First-principles data

Compound  Functional  Remark  Result
Ba on Mo's site in free-standing monolayer 2H-MoS2  DFT-HSE06  the same atoms are lower as another defect; not checked against measurements  neutral formation energy from bcc Ba and bcc Mo 6.21 eV
O2 substituting for Se in freestanding single-layer InSe  r²SCAN+rVV10  a lower bound, as the guest's own compounds aren't counted; not checked against measurements  defect formation energy in the neutral charge state, In-rich limit, O2 gas as the O reservoir -4.19 eV; defect formation energy in the neutral charge state, Se-rich limit, O2 gas as the O reservoir -2.99 eV
Ni on N's site in free-standing monolayer h-BN  r²SCAN+rVV10  a lower bound, as the guest's own compounds aren't counted; not checked against measurements  ΔEf, neutral charge state, B-rich, Ni supplied by fcc Ni 5.23 eV; ΔEf, neutral charge state, N-rich, Ni supplied by fcc Ni 7.92 eV
a vacancy of Mo beside a vacancy of Se in free-standing monolayer 2H-MoSe2  rev-vdW-DF2  not checked against measurements  formation energy when neutral (from bcc Mo and solid Se) 6.60 eV; formation energy at q = 0 under molybdenum-rich conditions 5.68 eV; formation energy at q = 0 under selenium-rich conditions 4.75 eV
Re on W's site in free-standing monolayer 2H-WTe2  DFT-HSE06  a hybrid suits the metal reservoir poorly; a lower bound, as the guest's own compounds aren't counted; not checked against measurements  E_form (neutral, W-rich, hcp Re reservoir) 0.83 eV; E_form (neutral, Te-rich, hcp Re reservoir) 0.44 eV
Mo on Te's site beside a vacancy of Te in the same plane in free-standing monolayer 2H-MoTe2  r²SCAN+rVV10  the same atoms are lower as another defect; not checked against measurements  formation energy when neutral (from bcc Mo and solid Te) 6.17 eV; formation energy at q = 0 under molybdenum-rich conditions 5.50 eV; formation energy at q = 0 under tellurium-rich conditions 6.83 eV
I adatom defect in free-standing monolayer WSe2 (2H phase)  r²SCAN+rVV10  not checked against measurements  formation energy in the neutral charge state (μ_I from bulk I) 0.80 eV
single W vacancy in a freestanding WSi2N4 monolayer  rev-vdW-DF2  not checked against measurements  E^f[D^0] with bcc W as the W reservoir 7.29 eV